r2SCAN+rVV10 run on (001)-oriented Si with an otherwise H-saturated 2×1 surface reconstruction, reaction B(CH3)3(g) → B(CH3)2* + CH3* (dissociative adsorption) at the two atoms of one dimer (bare Si and bare Si), 2.36 nm² surface cell (remark: its k-points omit Γ, so the gap may be too wide) finished: highest occupied orbital energy E_HOMO of the unreacted slab (vacuum level at zero) = -5.15 eV, E_LUMO of the slab vs. vacuum (before the step) = -3.99 eV